| formula | space group | case | measured | method | remark | result |
|---|---|---|---|---|---|---|
| Fe6BSi2 | No. 157 | neutral iron monovacancy (V_Fe) (14-fold site), 27-atom cell, μi = μi(pure element) | - | DFT (PBEsol) | - | E_f 2.12 eV |
| Mo3CrC4(100) | No. 44 | 7.1 Å slab | - | r2SCAN meta-GGA | - | E_vac − EF 4.26 eV |
| Na2TeI6 | R-3 | - | - | rVV10 | - | theoretical bandgap energy 1.70 eV |
| RbNa2Au3Bi2 | No. 166 | - | - | r2SCAN meta-GGA | - | ΔEf -0.40 eV/atom |
| Sc4Co5RhSn4 | No. 6 | - | - | r2SCAN meta-GGA | - | mean atomic volume 16.6 Å³/atom |
| Fe2PdNi(100) | No. 139 | 5.4 Å slab | - | HSEsol | doubtful: it includes the strain energy of another functional's geometry | E_surf 2.11 J m⁻² |
| magnesia(11-20) | No. 186 | 8.1 Å slab | bulk MgO (rock-salt, Fm-3m): band gap 7.8 eV (approximate) | HSE03 | - | theoretical direct gap Eg,dir 4.207 eV |
| RhPt4Al5 | No. 83 | - | - | HSE06 hybrid DFT | - | theoretical bandgap energy 0.00 eV |
| hexagonal tungsten monocarbide | No. 187 | - | - | r²SCAN+D3(BJ)-ATM+SOC | - | electronic density of states near the Fermi level (within about 0.4 eV) 0.142 states/eV per atom |
| TiPSe | - | (001) film, about 12 Å thick (on the ordered crystal's own axes), with S for the outermost Se | - | DFT (PBEsol) | - | E_vac − EF 5.06 eV |
| ordered Ba2Hf0.5Zr0.5O4 | No. 65 | - | - | HSE06+BSE | - | RI at 589 nm (incl. excitons) 2.147 |
| Tl2Cu2SnSe4(110) | No. 42 | 4.0 Å slab | - | HISS | - | ionization potential (IP) 6.07 eV |